Calculated properties

At the r²SCAN+rVV10 level, a free-standing (111) film of 8 cation layers cut from rhombohedral (R3) HfO2 (indexed on a 5.1 × 5.1 × 5.1 Å cell, bare, faces named by its polarization as cut) (remark: not checked against measurements; the film left that phase as it relaxed, and what it became depends on the search) shows an effective CN in cation plane 1, counted from the surface toward which the polarization points of 5.8, an effective CN in cation plane 2, counted from the surface toward which the polarization points of 6.7, an effective CN in cation plane 3, counted from the surface toward which the polarization points of 6.6, an effective CN in cation plane 4, counted from the surface toward which the polarization points of 6.6, an effective CN in cation plane 5, counted from the surface toward which the polarization points of 6.6 and an effective CN in cation plane 6, counted from the surface toward which the polarization points of 6.6.

At the RPBE//rev-vdW-DF2 level, the reaction SiCH3* + H* → CH4* + Si* on Si-terminated hexagonal MoSi2(10-11) (remark: not checked against measurements) shows a reaction energy for separately adsorbed reactants and products of 0.21 eV.

At the B3LYP-D4/C-PCM level, the second transition state in the aqueous cleavage of the Si-C bond of Si(OH)3-CH2SiH3 (a cluster model of SiC or SiCO) by acid hydrolysis with H3O⁺ (3 further explicit waters, etchant at 1 mol/L, dissociative path; at this point: Si-C breaks and H transfer) shows a silicon–carbon separation along the bond to the leaving group of 2.385 Å and an imaginary frequency magnitude of 485 1/cm.

According to PBEsol with spin–orbit coupling + Landauer transport, the a fault with a vector of about [0.67 -0.33 0.16], which began as the Al-rich antiphase boundary on (1 1 1) with displacement vector 1/2[1 -1 1] in CsCl-type IrAl (remark: the same calculation in r2SCAN missed its lab check on pure metals' clean boundaries; it slid to another displacement vector as it relaxed; may not be converged) has a specific resistance of 7.00 fΩ m², an electron reflection coefficient R (mean) of 68.3 % and an area-normalised Landauer conductance, G/A of 0.09757 ×10¹⁵ S/m².

According to transition-state theory on r²SCAN+rVV10, a single Ru adatom at an A step (with a square microfacet) of Ag(111) (remark: this method missed its lab check on barriers; the adatom is metastable, as it's lower once it enters or rearranges the surface; the prefactor is assumed, and may be tenfold off) has a frequency per pathway of exchange descent at the step edge at 25 °C of 5.6e+09 s⁻¹ and a frequency per pathway of exchange descent at the step edge at 100 °C of 1.6e+10 s⁻¹.

At the ωB97M-V//ωB97X-D3(BJ) level, Br⁺ elimination from OBr2⁺ in vacuum to yield BrO (remark: not checked against measurements) shows a fragmentation energy at 0 K of 2.83 eV.

According to r²SCAN-D4//ωB97X-D3(BJ), the gas-phase ion-pair formation e⁻ + Fe(CO)4(PH3) → Fe(CO)4⁻ + PH3⁺ + e⁻ (remark: not checked against measurements; the double hybrid and the other functionals disagree) has a thermodynamic threshold (T = 0 K) of 8.63 eV.

At the ωB97X-D3(BJ) level, gaseous Rh(hfac)(C2H4)⁺ (doublet, cation of: (ethylene)(hexafluoroacetylacetonato)rhodium) shows a q_Hirshfeld(Rh) of 0.72 e, a Hirshfeld charge on the hexafluoroacetylacetonato ligand of 0.02 e, a stockholder (Hirshfeld) charge on the coordinated ethene of 0.26 e, a net Hirshfeld spin population at the Rh site of 0.97, a Hirshfeld spin population on the hexafluoroacetylacetonato ligand of 0.03 and a Hirshfeld spin population on the ethylene ligand of 0.01.

According to r2SCAN, Pca21-phase Hf0.5Zr0.5O2 doped with 6.25% Y and 6.25% Ga (cation-site basis) and containing 3.12% compensating O vacancies (O-site basis) (stress-free, one quasi-random Hf14Zr14Y2Ga2O62 cell, single domain, axis 1 the long one and 3 along the polarization as counted from fluorite) (remark: not checked against measurements) has a C11 of 324 GPa, a C22 of 350 GPa, a C33 of 379 GPa, a C23 of 126 GPa, a C13 of 101 GPa and a C12 of 125 GPa.

At the ωB97X-D3(BJ) level, gaseous GaF3(C2H4)⁺ (doublet, in loosely held pieces, cation of: (ethylene)trifluorogallium) shows a zero-point vibrational energy of 1.591 eV.

At the transition-state theory on optB88-vdW//r²SCAN+rVV10 level, the reaction O-H* + Ru(EtCp)(NC4H4) → O-Ru(NC4H4)* + EtCpH (Ru(EtCp)(NC4H4) = (ethylcyclopentadienyl)(pyrrolyl)ruthenium) on amorphous SiO2 with a methylated surface, used as a model of SiOCH, having 2.8 Si-CH3 and 1.4 OH per square nanometer (1.45 nm² cell, gas at 10 Pa) (remark: r2SCAN+rVV10 missed its lab check on sticking probabilities; a lower path may exist; one patch of a glass that a learned potential made; the slab may have a lower form; with estimated vibrations) shows a log10 of the surface reaction rate constant relative to the adsorbed state, k in s⁻¹, T = 250 °C of -9.6.

At the ωB97X-D3(BJ) level, gaseous NiO(OH)⁺ (quintet, cation of: hydroxooxonickel) (remark: a ground state's spin is unsure) shows an ω_1 (harmonic, 6 modes in ascending order) of 115 1/cm, an ω_2 (harmonic, 6 modes in ascending order) of 192 1/cm, an ω_3 (harmonic, 6 modes in ascending order) of 356 1/cm, an ω_4 (harmonic, 6 modes in ascending order) of 535 1/cm, an ω_5 (harmonic, 6 modes in ascending order) of 577 1/cm and an ω_6 (harmonic, 6 modes in ascending order) of 3733 1/cm.

At the r²SCAN-D4//rev-vdW-DF2 level, solid V(thd)2O (molecular crystal, space group P21, 2 formula units per primitive cell, an ordered model of a disordered crystal) (remark: the same calculation in rev-vdW-DF2 missed its lab check on differences between like compounds) shows a static sublimation energy without vibrational contributions of 132.4 kJ mol⁻¹, a molar enthalpy of sublimation at T = 298 K, taken as the electronic sublimation energy minus 2RT of 127.5 kJ mol⁻¹ and a D4 London dispersion contribution to the sublimation energy (no vibrations) of 91.5 kJ mol⁻¹.

At the r²SCAN+rVV10 level, the reaction O(surface) + 2 HBr(g) → 2 Br(surface) + H2O(g) on initially bare anatase TiO2(101), after replacing 3.4 O per nm² by 2 Br each (1.16 nm² cell) (remark: not checked against measurements) shows a coverage-averaged reaction energy, 0 → this coverage of -0.93 eV and a mean energy of reaction for raising the coverage from 2.6 per nm² to this value of -0.34 eV.

According to ωB97M-V/SMD//B3LYP-D4, the oxidative reaction between the ClO⁻ ion and the Si–H bond of SiH(SiH3)2–H (a molecular model of silicon) in aqueous medium (3 further explicit waters, etchant at 1 mol/L, multistep oxidation) (remark: this method missed its lab check) has an activation free energy at 25 °C (largest rise from the reactants or any earlier minimum) of 99.3 kJ mol⁻¹, a log10(k_Eyring/s⁻¹) per bond at 25 °C with 1 mol/L etchant of -4.6 and a common logarithm of the per-bond second-order rate constant k2 in L mol⁻¹ s⁻¹ (Eyring theory, 25 °C, infinite dilution) of -4.6.

According to r²SCAN+rVV10, wz-GaN with a cation-site B concentration of 8.33% ((0001) film at +1% biaxial strain, one quasi-random Ga44B4N48 cell, lowest unconstrained path found for polarization reversal in 48 formula units) (remark: not checked against measurements) has an energy barrier for polarization reversal of 113.3 meV per formula unit.

According to PBEsol (partly with r²SCAN force constants) + T-matrix and Boltzmann transport, Pt on Sn's site in rutile SnO2 (P42/mnm) (neutral, 1e20 defects/cm³) (remark: the same calculation in r2SCAN missed its lab check) has an average phonon-defect scattering rate at 1.5 THz due to the mass difference only of 0.55 ns⁻¹, an average phonon-defect scattering rate at 2 THz due to the mass difference only of 2.9 ns⁻¹, an average phonon-defect scattering rate at 3 THz due to the mass difference only of 29 ns⁻¹, an average phonon-defect scattering rate at 4 THz due to the mass difference only of 17 ns⁻¹, an average phonon-defect scattering rate at 6 THz due to the mass difference only of 10 ns⁻¹ and an average phonon-defect scattering rate at 8 THz due to the mass difference only of 18 ns⁻¹.

According to PBEsol ΔSCF on r²SCAN+rVV10 geometries, a Si atom (in Cl2HSi; bonded to H and 2 Cl, and to O of the surface) of reacted SiHCl3 (split into Cl2H2OSi (with OH from the slab, with no bond to the surface) and Cl (on Al)) on a-Al2O3 with OH coverage of 7.2 nm⁻² (coverage 0.90 per nm²) (remark: not checked against measurements; one small patch, and a learned potential made the glass; the surface is metastable, as it has a lower form; other products may be lower) has a Si 2p3/2 XPS chemical shift with respect to Si bound to H and 3 Cl in gas-phase SiHCl3 of -1.60 eV.

At the LAK with a full core hole on r²SCAN geometries level, the mean spectrum of 8 random O atoms in In2O3 with an amorphous structure (defect-free, quenched sample 2, 1 eV broadening, energy scale calibrated to ZnO's measured peak) (remark: not checked against measurements; a learned potential made the glass) shows an O K-edge XAS peak cross-section (1st of 2 peaks) of 0.88 Mb and a cross section at the 2nd of 2 maxima in the O K-edge NEXAFS of 0.75 Mb.

At the LAK ΔSCF on r²SCAN geometries level, an O atom (neighbours Zn at 1.97 Å (which has 4 O), Zn at 2.05 Å (4 O), In at 2.09 Å (5 O), Zn at 2.13 Å (4 O); 3.0 Å from the defect) at an O vacancy holding two H (charge 0; as two H on metals; the missing O was bonded to 1 In, 1 Ga and 1 Zn; nearest metals Ga at 1.7 Å, Zn at 1.8 Å, In at 2.7 Å, Zn at 2.8 Å and In at 3.5 Å) in amorphous InGaZnO4 of low density (5.24 g/cm³) (remark: not checked against measurements; a learned potential made the glass) shows an O 1s XPS binding energy shift vs. the mean over O atoms in the defect-free film of -0.19 eV.

According to ωB97X-D3(BJ), the transition state of the gas-phase ligand exchange Ti(N(CH3)2)4 + BH3 → TiH(N(CH3)2)3 + BH2N(CH3)2 (singlet path, step 2 of 2) has a Ti-N internuclear distance for the bond broken in going from reactants to products of 3.67 Å, a Ti–N Mayer BO (bond cleaved in the reaction) of 0.02, a B-H internuclear distance for the bond broken in going from reactants to products of 1.76 Å, a B–H Mayer BO (bond cleaved in the reaction) of 0.27, a Ti–H distance (bond formed in the reaction) of 1.74 Å and a Ti-H Mayer bond order (bond formed by the reaction) of 0.72.

At the r2SCAN level, an O atom (bonded to 1 In, 1 Ga and 2 Zn; 3.13 Å from the defect) at interstitial H (charge -1; as a hydroxyl; nearest metals Zn at 2.3 Å, Zn at 2.3 Å, Ga at 2.5 Å, Ga at 2.8 Å and In at 3.0 Å) in amorphous In-Ga-Zn oxide (In:Ga:Zn = 1:1:2) (remark: such values missed their lab check; a learned potential made the glass; metals trap two of the electrons, and in HSE06 such forms are almost never as stable as charge +1) shows a ¹⁷O quadrupole coupling constant (C_Q) of -2.04 MHz and a quadrupolar asymmetry of 0.35.

According to r²SCAN+rVV10, rock salt-type AlN:Zn,Si (25% Zn, 25% Si, relative to all cations) (stress-free, one quasi-random Al24Zn12Si12N48 cell) (remark: not checked against measurements) has a unit-cell dimension a of 4.070 Å.

According to HSE06, Pca21-phase Hf0.5Zr0.5O2 doped with 12.5% La and 6.25% Si (cation-site basis) and containing 3.12% compensating O vacancies (O-site basis) (stress-free, one quasi-random Hf13Zr13La4Si2O62 cell, single domain, axis 1 the long one and 3 along the polarization as counted from fluorite) (remark: not checked against measurements; the polar phase is strongly distorted) has a C11 of 270 GPa, a C22 of 300 GPa, a C33 of 304 GPa, a C23 of 103 GPa, a C13 of 95 GPa and a C12 of 106 GPa.